DFT results

| compound | symmetry | functional | remark | formation energy referenced to the P21/m phases of PbSnSe2 and PbSnTe2 [meV/atom] |
|---|---|---|---|---|
| Pb2Sn2TeSe3 | Cm | vdW-DF-C09 | doubtful: it includes the strain energy of another functional's geometry | 33.87 |